Simulation summary

## (103)-oriented La3AgZn2 surface (P4/mmm), terminated by La3AgZn2 over La3AgZn2
r2SCAN results
work function: 3.10 eV

## Sr2MnO4 (I4/mmm), (100) surface, ending in Sr2MnO4 over Sr2MnO4
r2SCAN+U results
outer atoms move out from slab middle (Sr): -0.10 Å
outer atoms move out from slab middle (Mn): 0.14 Å